DFT results

With HSE06-D3(BJ) on r2SCAN+rVV10 geometries, we obtain for HfSSe on GaSe with the Se plane at the interface (Se-Hf-S upward), AbbA CaB stacking (stacking written from the bottom layer up, anion sites capitalized, lattice mismatch fully accommodated by strain) (remark: not checked against measurements) a potential step (top vacuum minus bottom vacuum) of 98.2 mV.
With HSE06-D3(BJ) on r2SCAN+rVV10 geometries, we obtain for a bilayer of GaSe-type GaInS2 (S-Ga-In-S from the bottom) on PtSe2 in AbC CaaC stacking (stacking written from the bottom layer up, anion sites capitalized, lattice mismatch fully accommodated by strain) (remark: not checked against measurements) a potential step (top vacuum minus bottom vacuum) of -376.0 mV.
Calculations on a bilayer of PtSSe (Se-Pt-S from the bottom) on SnS2 in AbC AbC stacking (sites lettered from the bottom, anions in capitals, strained to a common lattice) with HSE06-D3(BJ) on r2SCAN+rVV10 geometries (remark: not checked against measurements) yield a potential step (top vacuum minus bottom vacuum) of -850.8 mV.
Calculations on a bilayer of GaSe-type Ga2SSe (S-Ga-Ga-Se from the bottom) on H-MoTe2 in AbA AbbA stacking (stacking written from the bottom layer up, anion sites capitalized, lattice mismatch fully accommodated by strain) with rev-vdW-DF2 (remark: not checked against measurements) yield a potential step (top vacuum minus bottom vacuum) of 254.0 mV.
With HSE06-D3(BJ) on r2SCAN+rVV10 geometries, we obtain for a parallel bilayer of GaSe-type AlSe on HfSe2 in AbC BccB stacking (sites lettered from the bottom, anions in capitals, strained to a common lattice) (remark: not checked against measurements) a potential step (top vacuum minus bottom vacuum) of 5.8 mV.
Calculations on a parallel bilayer of GaSe-type AlS in AbbA BccB stacking (sites lettered from the bottom, anions in capitals) with r2SCAN+rVV10 (remark: not checked against measurements) yield a potential step (top vacuum minus bottom vacuum) of 11.1 mV, a ΔV (electrostatic potential averaged over atomic sites, top layer − bottom layer) of 10.1 mV and an interlayer electron transfer (bottom to top) of -0.04 ×10¹² cm⁻².
With rev-vdW-DF2, we obtain for a bilayer of boron phosphide on MoSSe (S-Mo-Se from the bottom) in AbA Ca stacking (sites lettered from the bottom, anions in capitals, strained to a common lattice) (remark: not checked against measurements) a potential step (top vacuum minus bottom vacuum) of 911.8 mV and a LB mode frequency (rigid-layer approximation) of 51.2 cm-1.
With rev-vdW-DF2, we obtain for AcBbA BcCaB-stacked bilayer Al₂Te₃ (α-In₂Se₃ structure) with the tetrahedral sides facing each other (registry given bottom first, anions in caps) (remark: not checked against measurements) a potential step (top vacuum minus bottom vacuum) of -18.3 mV, a rigid-layer shear mode frequency of 11.7 cm-1, a LB mode frequency (rigid-layer approximation) of 20.8 cm-1 and a ΔV (electrostatic potential averaged over atomic sites, top layer − bottom layer) of -22.5 mV.
With HSE06-D3(BJ) on r2SCAN+rVV10 geometries, we obtain for a bilayer of ZrSSe (S-Zr-Se from the bottom) midway between AbC AcB and AbC BaC stacking (registry given bottom first, anions in caps) (remark: not checked against measurements) a potential step (top vacuum minus bottom vacuum) of -113.0 mV.
Calculations on a bilayer of SnSSe (Se-Sn-S from the bottom) on SnSe2 midway between AbC AcB and AbC BaC stacking (sites lettered from the bottom, anions in capitals, strained to a common lattice) with HSE06-D3(BJ) on r2SCAN+rVV10 geometries (remark: not checked against measurements) yield a potential step (top vacuum minus bottom vacuum) of -314.8 mV.